First-principles data

ωB97M-V//ωB97X-D3(BJ) run on gas-phase dissociative electron attachment e⁻ + Ga(CH2tBu)Cl2 → Ga(CH2tBu)Cl + Cl⁻ (remark: not checked against measurements) finished: thermochemical reaction threshold ΔE(0 K) = 0.78 eV
ωB97M-V//ωB97X-D3(BJ) run on gas-phase dissociative electron attachment e⁻ + B(iPr)Cl2 → BCl2 + iPr⁻ (remark: not checked against measurements) finished: thermochemical reaction threshold ΔE(0 K) = 4.58 eV
ωB97M-V//ωB97X-D3(BJ) run on gas-phase dissociative ionization e⁻ + InCl3(OMe2) → InCl3 + Me2O⁺ + 2 e⁻ (remark: not checked against measurements) finished: thermochemical reaction threshold ΔE(0 K) = 10.78 eV
PBE0-D3(BJ)//ωB97X-D3(BJ) run on gas-phase electron-impact dissociative ionization e + PH2 → PH⁺ + H + 2e (remark: not checked against measurements) finished: thermochemical reaction threshold ΔE(0 K) = 13.45 eV
r2SCAN-D4//ωB97X-D3(BJ) run on the gas-phase dissociative ionization e⁻ + Ru(CNMe) → Ru + CNMe⁺ + 2 e⁻, CNMe: methyl isocyanide (remark: not checked against measurements; an atom's spin-orbit lowering may be too small) finished: thermochemical reaction threshold ΔE(0 K) = 13.25 eV
ωB97M-V//ωB97X-D3(BJ) run on gas-phase dissociative electron attachment e⁻ + SnHEt2 → SnEt2⁻ + H (remark: not checked against measurements) finished: thermochemical reaction threshold ΔE(0 K) = 1.20 eV
CCSD(T)//ωB97X-D3(BJ) run on the gas-phase dissociative ionization e⁻ + MeNO2 → NO2⁺ + CH3 + 2 e⁻, parent molecule: nitromethane finished: thermochemical reaction threshold ΔE(0 K) = 12.08 eV
CCSD(T)//ωB97X-D3(BJ) run on free-electron attachment to vapor-phase GaCl3(CO) releasing one chlorine atom and leaving GaCl2(CO)⁻ as a loosely bound adduct of its fragments (remark: not checked against measurements) finished: thermochemical reaction threshold ΔE(0 K) = 1.26 eV
B2GP-PLYP-D3(BJ)//ωB97X-D3(BJ) run on gas-phase dissociative electron attachment e⁻ + AsMe2Ph → AsMePh⁻ + CH3 (remark: not checked against measurements) finished: thermochemical reaction threshold ΔE(0 K) = 1.42 eV
B2GP-PLYP-D3(BJ)//ωB97X-D3(BJ) run on PH3⁺ + SbCl3 + 2e⁻ fragmentation channel of gas-phase SbCl3(PH3) under electron impact (remark: not checked against measurements) finished: thermochemical reaction threshold ΔE(0 K) = 9.88 eV
B2GP-PLYP-D3(BJ)//ωB97X-D3(BJ) run on YH(OH)⁻ formation by electron attachment to gas-phase YH2(OH) with loss of a neutral hydrogen atom (remark: not checked against measurements) finished: thermochemical reaction threshold ΔE(0 K) = 2.14 eV
ωB97M-V//ωB97X-D3(BJ) run on the gas-phase ion-pair formation e⁻ + Si(O)MeCl → SiMeCl⁺ + O⁻ + e⁻ (remark: not checked against measurements) finished: thermochemical reaction threshold ΔE(0 K) = 13.15 eV
PBE0-D3(BJ)//ωB97X-D3(BJ) run on gas-phase dissociative ionization e⁻ + SiCl2(NMe2) → SiCl2 + NMe2⁺ + 2 e⁻ (remark: not checked against measurements; a ground state's spin is unsure; the ion is taken intact, though it has a lower isomer) finished: thermochemical reaction threshold ΔE(0 K) = 11.01 eV
CCSD(T)//ωB97X-D3(BJ) run on gas-phase electron-impact dissociative ionization ScFCl2 + e⁻ → Cl⁺ + ScFCl + 2e⁻ (remark: not checked against measurements) finished: thermochemical reaction threshold ΔE(0 K) = 18.23 eV
CCSD(T)//ωB97X-D3(BJ) run on the gas-phase dissociative ionization e⁻ + GaH2(OtBu) → GaH(OtBu)⁺ + H + 2 e⁻ (remark: not checked against measurements) finished: thermochemical reaction threshold ΔE(0 K) = 10.09 eV
B2GP-PLYP-D3(BJ)//ωB97X-D3(BJ) run on gas-phase ion-pair dissociation e⁻ + TaH5 → TaH4⁺ + H⁻ + e⁻ (remark: not checked against measurements) finished: thermochemical reaction threshold ΔE(0 K) = 9.93 eV
B2GP-PLYP-D3(BJ)//ωB97X-D3(BJ) run on gas-phase dissociative ionization e⁻ + BEtCl → BEt⁺ (rearranged) + Cl + 2 e⁻ (remark: not checked against measurements) finished: thermochemical reaction threshold ΔE(0 K) = 12.57 eV
PBE0-D3(BJ)//ωB97X-D3(BJ) run on gas-phase dissociative electron attachment e⁻ + GaH2(OMe) → GaH2 + OCH3⁻ (remark: not checked against measurements) finished: thermochemical reaction threshold ΔE(0 K) = 2.42 eV
CCSD(T)//ωB97X-D3(BJ) run on gas-phase dissociative ionization e⁻ + Bi(OMe)2 → Bi(OMe) + OCH3⁺ (rearranged) + 2 e⁻ (remark: not checked against measurements) finished: thermochemical reaction threshold ΔE(0 K) = 9.37 eV
B2GP-PLYP-D3(BJ)//ωB97X-D3(BJ) run on gas-phase dissociative electron attachment e⁻ + Ir(MeCp)(CO)2 → Ir(CO)2⁻ + MeCp (remark: not checked against measurements) finished: thermochemical reaction threshold ΔE(0 K) = 2.02 eV
PBE0-D3(BJ)//ωB97X-D3(BJ) run on the gas-phase dissociative ionization e⁻ + HfMeCl2 → HfMeCl⁺ + Cl + 2 e⁻ (remark: not checked against measurements) finished: thermochemical reaction threshold ΔE(0 K) = 12.12 eV
ωB97M-V//ωB97X-D3(BJ) run on gas-phase electron-impact dissociative ionization TaOI + e⁻ → O⁺ + TaI + 2e⁻ (remark: not checked against measurements; a ground state's spin is unsure) finished: thermochemical reaction threshold ΔE(0 K) = 22.03 eV
r2SCAN-D4//ωB97X-D3(BJ) run on gas-phase dissociative ionization e⁻ + AlMe(OH2) → Al(OH2) + CH3⁺ + 2 e⁻ (remark: not checked against measurements; a structure keeps a stray imaginary mode) finished: thermochemical reaction threshold ΔE(0 K) = 12.93 eV
CCSD(T)//ωB97X-D3(BJ) run on dissociative electron capture by gaseous CH2FCl to give CHFCl + H⁻ (remark: not checked against measurements) finished: thermochemical reaction threshold ΔE(0 K) = 3.48 eV
CCSD(T)//ωB97X-D3(BJ) run on SbCl2⁻ formation through loss of neutral NCO in DEA to gaseous SbCl2(NCO) (remark: not checked against measurements; a ground state's spin is unsure) finished: thermochemical reaction threshold ΔE(0 K) = 1.52 eV
CCSD(T)//ωB97X-D3(BJ) run on the gas-phase dissociative electron attachment e⁻ + CH3CHFCH3 → iPr⁻ + F, parent molecule: 2-fluoropropane (remark: not checked against measurements) finished: thermochemical reaction threshold ΔE(0 K) = 5.12 eV
B2GP-PLYP-D3(BJ)//ωB97X-D3(BJ) run on gas-phase dissociative ionization e⁻ + BMe2I → BMe2 + I⁺ + 2 e⁻ (remark: not checked against measurements) finished: thermochemical reaction threshold ΔE(0 K) = 13.93 eV
r2SCAN-D4//ωB97X-D3(BJ) run on gas-phase ion-pair dissociation e⁻ + NiOF → NiF⁺ + O⁻ + e⁻ (remark: not checked against measurements) finished: thermochemical reaction threshold ΔE(0 K) = 12.29 eV
r2SCAN-D4//ωB97X-D3(BJ) run on gas-phase ion-pair formation e⁻ + GeH2Ph → GeHPh⁺ + H⁻ + e⁻ (remark: not checked against measurements) finished: thermochemical reaction threshold ΔE(0 K) = 9.60 eV
PBE0-D3(BJ)//ωB97X-D3(BJ) run on dissociative electron capture by gaseous NO2 to give NO + O⁻ (remark: not checked against measurements) finished: thermochemical reaction threshold ΔE(0 K) = 2.00 eV
r2SCAN-D4//ωB97X-D3(BJ) run on gas-phase electron-impact ion-pair formation C2F6 + e⁻ → CF3⁺ + CF3⁻ + e⁻, parent molecule: hexafluoroethane (remark: not checked against measurements) finished: thermochemical reaction threshold ΔE(0 K) = 11.40 eV
ωB97M-V//ωB97X-D3(BJ) run on gas-phase dissociative ionization e⁻ + SiMe3(O2CH) → SiMe3⁺ + O2CH + 2 e⁻ (remark: not checked against measurements) finished: thermochemical reaction threshold ΔE(0 K) = 11.55 eV